Simulation summary

* ordered Ba0.5Sr0.5SnN2 [I-4], -0.5% uniaxial strain along [110]: HSE06 hybrid DFT theoretical bandgap 2.3 eV
* Zn3Ga3Sb2AsS3 [Cm]: DFT (PBEsol) E_form -0.4 eV/atom
* stannite Ag2ZnGeS4: HSE06 hybrid DFT mean atomic volume 22 Å³/atom
* F2 Nb1 S2 [P-1], at 2 GPa: rVV10 theoretical smallest direct gap 1.516 eV